First-principles data

La-Pt-Au compound La$_8$PtAu$_2$ (space group #12) by r2SCAN => La 5d partial density of states at the Fermi level per eV per La atom 0.81, La 4f partial density of states at the Fermi level per eV per La atom 0.11, Pt 5d partial density of states at the Fermi level per eV per Pt atom 0.16, Au 5d partial density of states at the Fermi level per eV per Au atom 0.057
Zr$_7$In$_3$N$_2$ (zirconium indium nitride) (space group #65) by r2SCAN => Zr 4d partial density of states at the Fermi level per eV per Zr atom 0.76, In 5s partial density of states at the Fermi level per eV per In atom 0.009, In 5p partial density of states at the Fermi level per eV per In atom 0.14, N 2p partial density of states at the Fermi level per eV per N atom 0.070
Gd3Pd2 (space group P21/c) by r2SCAN => Gd 5d partial density of states at the Fermi level per eV per Gd atom 0.86, Gd 4f partial density of states at the Fermi level per eV per Gd atom 0.043, Pd 4d partial density of states at the Fermi level per eV per Pd atom 0.11
Ca$_2$PtZn$_4$Ge$_3$ (calcium platinum zinc germanide) (space group #115) by r2SCAN => Ca 3d partial density of states at the Fermi level per eV per Ca atom 0.29, Pt 5d partial density of states at the Fermi level per eV per Pt atom 0.24, Zn 3d partial density of states at the Fermi level per eV per Zn atom 0.012, Ge 4s partial density of states at the Fermi level per eV per Ge atom 0.026, Ge 4p partial density of states at the Fermi level per eV per Ge atom 0.33
La$_2$Ni$_4$SnAs$_3$ (lanthanum nickel tin arsenide) (space group #115) by r2SCAN => As 4p partial density of states at the Fermi level per eV per As atom 0.34
V5Ru6Rh (space group Immm) by r2SCAN => V 3d partial density of states at the Fermi level per eV per V atom 0.89, Ru 4d partial density of states at the Fermi level per eV per Ru atom 0.56, Rh 4d partial density of states at the Fermi level per eV per Rh atom 0.91
Ag$_3$O$_6$Se (space group #36) by r2SCAN => Ag 4d partial density of states at the Fermi level per eV per Ag atom 0.27, Se 4p partial density of states at the Fermi level per eV per Se atom 0.007, O 2p partial density of states at the Fermi level per eV per O atom 0.14
Bi5O2S5 (space group C2/m) by r2SCAN => Bi 6s partial density of states at the Fermi level per eV per Bi atom 0.006, Bi 6p partial density of states at the Fermi level per eV per Bi atom 0.39, O 2p partial density of states at the Fermi level per eV per O atom 0.044, S 3p partial density of states at the Fermi level per eV per S atom 0.057
Sr-Mg-Al compound Sr$_2$MgAl$_2$ (space group #71) by r2SCAN => Sr 4d partial density of states at the Fermi level per eV per Sr atom 0.62, Al 3p partial density of states at the Fermi level per eV per Al atom 0.53
Zr-Rh-Pt-Zn compound ZrRhPtZn (space group #119) by r2SCAN => Zr 4d partial density of states at the Fermi level per eV per Zr atom 0.47, Rh 4d partial density of states at the Fermi level per eV per Rh atom 0.21, Pt 5d partial density of states at the Fermi level per eV per Pt atom 0.10, Zn 3d partial density of states at the Fermi level per eV per Zn atom 0.007
V-Pd-Cu compound VPd$_8$Cu$_2$ (space group #12) by r2SCAN => V 3d partial density of states at the Fermi level per eV per V atom 1.95, Pd 4d partial density of states at the Fermi level per eV per Pd atom 0.68, Cu 3d partial density of states at the Fermi level per eV per Cu atom 0.23
Ta-W-Pd compound Ta$_3$W$_2$Pd (space group #123) by r2SCAN => Ta 5d partial density of states at the Fermi level per eV per Ta atom 0.84, W 5d partial density of states at the Fermi level per eV per W atom 0.63, Pd 4d partial density of states at the Fermi level per eV per Pd atom 0.48
Ti-Ga-Al compound Ti$_9$GaAl$_2$ (space group #123) by r2SCAN => Ti 3d partial density of states at the Fermi level per eV per Ti atom 1.00, Ga 4s partial density of states at the Fermi level per eV per Ga atom 0.014, Ga 4p partial density of states at the Fermi level per eV per Ga atom 0.18, Al 3p partial density of states at the Fermi level per eV per Al atom 0.16
V-Ni-Rh compound V$_3$Ni$_2$Rh$_3$ (space group #71) by r2SCAN => V 3d partial density of states at the Fermi level per eV per V atom 1.02, Ni 3d partial density of states at the Fermi level per eV per Ni atom 0.56, Rh 4d partial density of states at the Fermi level per eV per Rh atom 0.45
Pr-Pd-In compound Pr$_2$Pd$_2$In (space group #127) by r2SCAN => Pr 5d partial density of states at the Fermi level per eV per Pr atom 0.74, Pd 4d partial density of states at the Fermi level per eV per Pd atom 0.14, In 5s partial density of states at the Fermi level per eV per In atom 0.038, In 5p partial density of states at the Fermi level per eV per In atom 0.67
Ti-In-Sn compound Ti$_6$InSn (space group #38) by r2SCAN => Ti 3d partial density of states at the Fermi level per eV per Ti atom 1.03, In 5s partial density of states at the Fermi level per eV per In atom 0.010, In 5p partial density of states at the Fermi level per eV per In atom 0.29, Sn 5s partial density of states at the Fermi level per eV per Sn atom 0.008, Sn 5p partial density of states at the Fermi level per eV per Sn atom 0.17